First-principles data

PtPd₁₅ in P6̄m2; SevenNet-l3i5 (machine-learned potential); elastic modulus C44: 40.13 GPa; isotropic Poisson ratio (VRH): 0.365; longitudinal sound velocity v_l (polycrystalline): 4.427 km/s; transverse elastic wave velocity in the polycrystal: 2.039 km/s; θ_D^el: 274.3 K
Hg₂MgSeTe₂ in P3m1, cell parameters taken from Hg₂CdSeTe₂; DFT-PBEsol; elastic modulus C44: 11.56 GPa; isotropic Poisson ratio (VRH): 0.343; longitudinal sound velocity v_l (polycrystalline): 2.953 km/s; transverse elastic wave velocity in the polycrystal: 1.444 km/s; θ_D^el: 151.2 K
Ti₂MoCo₆Al₃ in P4/mmm; MACE-MPA-0 (machine-learned potential); elastic modulus C44: 108.7 GPa; isotropic Poisson ratio (VRH): 0.316; longitudinal sound velocity v_l (polycrystalline): 6.425 km/s; transverse elastic wave velocity in the polycrystal: 3.333 km/s; θ_D^el: 479.7 K
Co3Sb in Pm-3m; WC; elastic modulus C44: 140.7 GPa; isotropic Poisson ratio (VRH): 0.271; longitudinal sound velocity v_l (polycrystalline): 6.142 km/s; transverse elastic wave velocity in the polycrystal: 3.443 km/s; θ_D^el: 496.2 K
Pd₇AuIn₄ in P6̄m2; PET-OMat-S (machine-learned potential); elastic modulus C44: 11.96 GPa; isotropic Poisson ratio (VRH): 0.406; longitudinal sound velocity v_l (polycrystalline): 3.745 km/s; transverse elastic wave velocity in the polycrystal: 1.487 km/s; θ_D^el: 193.3 K
TiCr₄Mo₂ in R3̄m; MACE-MPA-0 (machine-learned potential); elastic modulus C44: 103.2 GPa; isotropic Poisson ratio (VRH): 0.349; longitudinal sound velocity v_l (polycrystalline): 6.577 km/s; transverse elastic wave velocity in the polycrystal: 3.171 km/s; θ_D^el: 444.8 K
LaAg₂Ga₂ in I4/mmm; PET-OMat-S (machine-learned potential); elastic modulus C44: 30.46 GPa; isotropic Poisson ratio (VRH): 0.342; longitudinal sound velocity v_l (polycrystalline): 3.709 km/s; transverse elastic wave velocity in the polycrystal: 1.818 km/s; θ_D^el: 218.4 K
ZnIrF6 in P-31c; SevenNet-0 (machine-learned potential); elastic modulus C44: 15.51 GPa; isotropic Poisson ratio (VRH): 0.273; longitudinal sound velocity v_l (polycrystalline): 2.926 km/s; transverse elastic wave velocity in the polycrystal: 1.634 km/s; θ_D^el: 230.1 K
AgCu₆In in P6̄m2; PET-OMat-S (machine-learned potential); elastic modulus C44: 27.76 GPa; isotropic Poisson ratio (VRH): 0.415; longitudinal sound velocity v_l (polycrystalline): 4.026 km/s; transverse elastic wave velocity in the polycrystal: 1.532 km/s; θ_D^el: 215.7 K
ZrCoNi₆ in P4/mmm; EAM (force field); elastic modulus C44: 103.2 GPa; isotropic Poisson ratio (VRH): 0.325; longitudinal sound velocity v_l (polycrystalline): 5.302 km/s; transverse elastic wave velocity in the polycrystal: 2.699 km/s; θ_D^el: 395.6 K
CdZn₃S₃Se in P3m1; Stillinger-Weber (force field); elastic modulus C44: 27.71 GPa; isotropic Poisson ratio (VRH): 0.326; longitudinal sound velocity v_l (polycrystalline): 5.175 km/s; transverse elastic wave velocity in the polycrystal: 2.629 km/s; θ_D^el: 314.9 K
RbKZnSe in F4̄3m; DFT (r2SCAN); elastic modulus C44: 12.44 GPa; isotropic Poisson ratio (VRH): 0.269; longitudinal sound velocity v_l (polycrystalline): 3.004 km/s; transverse elastic wave velocity in the polycrystal: 1.690 km/s; θ_D^el: 175.4 K
Zn3Hg2STe4 in R3m; DFT-PBEsol; elastic modulus C44: 16.69 GPa; isotropic Poisson ratio (VRH): 0.338; longitudinal sound velocity v_l (polycrystalline): 3.279 km/s; transverse elastic wave velocity in the polycrystal: 1.623 km/s; θ_D^el: 177.2 K
Na₄SrAs₂ in R3̄m; PET-MAD-S 1.6 (machine-learned potential); elastic modulus C44: 16.66 GPa; isotropic Poisson ratio (VRH): 0.236; longitudinal sound velocity v_l (polycrystalline): 4.145 km/s; transverse elastic wave velocity in the polycrystal: 2.436 km/s; θ_D^el: 273.5 K
Mo8Co in I4/mmm; SevenNet-0 (machine-learned potential); elastic modulus C44: 17.64 GPa; isotropic Poisson ratio (VRH): 0.453; longitudinal sound velocity v_l (polycrystalline): 5.313 km/s; transverse elastic wave velocity in the polycrystal: 1.554 km/s; θ_D^el: 212.0 K
Bi₃O₄Cl in P4/mmm; MACE-MPA-0 (machine-learned potential); elastic modulus C44: 7.04 GPa; isotropic Poisson ratio (VRH): 0.352; longitudinal sound velocity v_l (polycrystalline): 3.385 km/s; transverse elastic wave velocity in the polycrystal: 1.619 km/s; θ_D^el: 206.2 K
HgSnN₂ in I4̄2d; MACE-MPA-0 (machine-learned potential); elastic modulus C44: 46.11 GPa; isotropic Poisson ratio (VRH): 0.361; longitudinal sound velocity v_l (polycrystalline): 4.255 km/s; transverse elastic wave velocity in the polycrystal: 1.985 km/s; θ_D^el: 260.2 K
MgHf₂Ni₉ in P4/mmm; PET-OMat-S (machine-learned potential); elastic modulus C44: 107.3 GPa; isotropic Poisson ratio (VRH): 0.287; longitudinal sound velocity v_l (polycrystalline): 5.167 km/s; transverse elastic wave velocity in the polycrystal: 2.822 km/s; θ_D^el: 403.0 K
UNiSn₅ in P4/mmm; PET-OMat-S (machine-learned potential); elastic modulus C44: 11.22 GPa; isotropic Poisson ratio (VRH): 0.379; longitudinal sound velocity v_l (polycrystalline): 3.115 km/s; transverse elastic wave velocity in the polycrystal: 1.376 km/s; θ_D^el: 161.6 K
GeSi₃ in P4̄m2; MACE-MPA-0 (machine-learned potential); elastic modulus C44: 59.31 GPa; isotropic Poisson ratio (VRH): 0.260; theoretical Vickers hardness (H_v, empirical model): 6.897 GPa; longitudinal sound velocity v_l (polycrystalline): 6.750 km/s; transverse elastic wave velocity in the polycrystal: 3.844 km/s; θ_D^el: 460.6 K
CoPt₆Ni in P4/mmm; PET-OMat-S (machine-learned potential); elastic modulus C44: 97.50 GPa; isotropic Poisson ratio (VRH): 0.340; longitudinal sound velocity v_l (polycrystalline): 4.195 km/s; transverse elastic wave velocity in the polycrystal: 2.066 km/s; θ_D^el: 282.8 K
PdSn₃P₄ in I4̄2m; SevenNet-l3i5 (machine-learned potential); elastic modulus C44: 7.05 GPa; isotropic Poisson ratio (VRH): 0.431; longitudinal sound velocity v_l (polycrystalline): 3.788 km/s; transverse elastic wave velocity in the polycrystal: 1.323 km/s; θ_D^el: 153.4 K
PtAgSn₆ in R3̄; PET-OMat-S (machine-learned potential); elastic modulus C44: 13.78 GPa; isotropic Poisson ratio (VRH): 0.387; longitudinal sound velocity v_l (polycrystalline): 2.987 km/s; transverse elastic wave velocity in the polycrystal: 1.282 km/s; θ_D^el: 146.1 K
MoMnAs in P4/nmm; PET-OMat-S (machine-learned potential) (remark: not the ground state); elastic modulus C44: 1.73 GPa; isotropic Poisson ratio (VRH): 0.451
Cd₂Hg₂STe₃ in P3m1; MACE-MPA-0+D3(BJ) (machine-learned potential); elastic modulus C44: 8.92 GPa; isotropic Poisson ratio (VRH): 0.372; longitudinal sound velocity v_l (polycrystalline): 2.929 km/s; transverse elastic wave velocity in the polycrystal: 1.323 km/s; θ_D^el: 138.7 K
GaAl₃BP₅ in R3m; GFN1-xTB (tight binding); elastic modulus C44: 36.38 GPa; isotropic Poisson ratio (VRH): 0.293; theoretical Vickers hardness (H_v, empirical model): 5.863 GPa; longitudinal sound velocity v_l (polycrystalline): 7.073 km/s; transverse elastic wave velocity in the polycrystal: 3.824 km/s; θ_D^el: 469.8 K
Mg₃La₃Pt₂Ni in P6̄2m; PET-OMat-S (machine-learned potential); elastic modulus C44: 31.18 GPa; isotropic Poisson ratio (VRH): 0.347; longitudinal sound velocity v_l (polycrystalline): 3.545 km/s; transverse elastic wave velocity in the polycrystal: 1.715 km/s; θ_D^el: 200.9 K
In4NPAs2 in P3m1; GFN1-xTB (tight binding); elastic modulus C44: 4.63 GPa; isotropic Poisson ratio (VRH): 0.408; theoretical Vickers hardness (H_v, empirical model): 1.680 GPa; longitudinal sound velocity v_l (polycrystalline): 3.607 km/s; transverse elastic wave velocity in the polycrystal: 1.420 km/s; θ_D^el: 164.7 K
Ca2MgAg4Ga3 in P-4m2; PET-MAD-S 1.6 (machine-learned potential); elastic modulus C44: 26.14 GPa; isotropic Poisson ratio (VRH): 0.397
Co₄Ag₃ in R3̄m; EAM (force field); elastic modulus C44: 43.91 GPa; isotropic Poisson ratio (VRH): 0.349; longitudinal sound velocity v_l (polycrystalline): 4.720 km/s; transverse elastic wave velocity in the polycrystal: 2.275 km/s; θ_D^el: 316.8 K
In₃GaAl₃P₇ in R3m; PET-OMAD-S+D3(BJ) (machine-learned potential); elastic modulus C44: 30.34 GPa; isotropic Poisson ratio (VRH): 0.303; theoretical Vickers hardness (H_v, empirical model): 5.348 GPa; longitudinal sound velocity v_l (polycrystalline): 5.698 km/s; transverse elastic wave velocity in the polycrystal: 3.027 km/s; θ_D^el: 360.2 K
W₆Ni₇ in R3̄m; PET-OMat-S (machine-learned potential); elastic modulus C44: 97.07 GPa; isotropic Poisson ratio (VRH): 0.313; longitudinal sound velocity v_l (polycrystalline): 5.171 km/s; transverse elastic wave velocity in the polycrystal: 2.700 km/s; θ_D^el: 382.8 K